DFT results

GLLB-SC predicts that cubic K2TeBr6 (Fm-3m) has a hole effective mass (harmonic mean over directions) of 1.623 mₑ.

vdW-DF2 gives Co2Fe (R3m) (under biaxial strain of +1.5% in the (10-10) plane) a computed band gap Eg of 0.00 eV.

DFT-r2SCAN predicts that Li2N2S3O3 (C2) (+2% [100] uniaxial strain) has an energy difference ΔE with respect to the unstrained lattice of 0.697 meV per atom and an axial stress under uniaxial loading (tensile positive) of 0.740 GPa.

RPBE predicts that a sheet of SnTe (remark: doubtful: the k-points may have missed a band edge, or a crossing of bands) has an EA of 3.11 eV.

rev-vdW-DF2 predicts that CrMoTe4 (P-6m2) has an a-axis length of 3.586 Å, a c-axis length of 13.69 Å, a calculated density of 7.172 g/cm^3, an average nearest-neighbor distance of 2.710 Å, a minimum distance from Cr to its nearest neighbors of 2.680 Å and a d_max from Cr to its first coordination shell of 2.680 Å.

GFN1-xTB (tight binding) gives Ti4AlN3 (P63/mmc) (+2% biaxial strain in the (0001) plane, other dimensions held) a frequency of the lowest Γ-point optical mode (negative values denote imaginary frequencies) of 54.38 1/cm.

DFT (LDA) gives MoNbC2 (Pmm2) (under biaxial strain of -0.5% in the (001) plane) a density of states N(E) averaged over approximately EF ± 0.2 eV of 0.613 states/eV per atom, a mean magnitude of the group velocity on the Fermi surface of 3.683 10⁵ m/s, an energy difference ΔE with respect to the unstrained lattice of 1.161 meV per atom and an average in-plane stress (tensile positive) of -3.518 GPa.

DFT-PBEsol predicts that a sheet of ordered ZrS1.5Se0.5 has an ionization energy of 6.01 eV.